Cd3Zn4S7 [Cm], neutral S interstitial, 28-atom cell, from the pure elements | DFT (PBEsol) | defect formation enthalpy ΔH_f 1.54 eV
Ga6N3P2As [Pm], neutral N vacancy (site 2 of 3), 24-atom cell | r2SCAN meta-GGA | mean radial shift ⟨Δr⟩ of the defect's first neighbours (negative if inward) 0.014 Å | largest host-atom relaxation distance 0.382 Å